First-principles data

When Ti2RhAuAl2 (P-6m2) is calculated with r2SCAN meta-GGA, the logarithmic derivative of the magnetic moment with respect to volume is 2.29 and the K is 146 GPa.
We ran r2SCAN meta-GGA on YCo2P2 (I4/mmm) and found that its logarithmic derivative of the magnetic moment with respect to volume is 1.17 and its K is 155 GPa.
When V2Ga5 (P4/mbm) is calculated with r2SCAN meta-GGA, the logarithmic derivative of the magnetic moment with respect to volume is 1.82 and the K is 106 GPa.
We ran r2SCAN meta-GGA on SrCo2GeAs (I4mm) and found that its logarithmic derivative of the magnetic moment with respect to volume is 1.93 and its K is 64.3 GPa.